Calculated properties

DFT-r2SCAN predicts that orthorhombic zirconium nickel germanide (Zr3Ni4Ge4) in Immm ((001) biaxial strain, ε = +1.2%) has an a of 3.965 Å, a cell length b of 6.578 Å, a lattice parameter c of 12.84 Å, a crystallographic density Dx of 7.923 g/cm³, an average nearest-neighbor distance of 2.501 Å and a shortest Ge–X distance (X in the first shell) of 2.384 Å. SOGGA predicts that Cd2Hg3S5 in R3m (+2.4% uniaxial strain along [1-100]) has a volume per atom of 25.1 Å³ per atom. DFT-PBEsol gives trigonal lithium copper fluoride (LiCu2F6) in P321 a density of states within about 0.2 eV of the Fermi energy of 0.460 states/eV per atom, a spin polarization around the Fermi energy of 8.61 % and a maximum site-projected spin moment of 0.302 μB. PBEsol0 gives rhombohedral thallium indium iodide (TlIn4I5) in R-3m a calculated direct band gap of 2.197 eV, a VRH shear modulus G of 6.81 GPa, a modulus of elasticity (Hill average) of 18.05 GPa, a second-order elastic constant C11 of 26.56 GPa, a second-order elastic constant C12 of 9.70 GPa and a second-order elastic constant C13 of 15.51 GPa.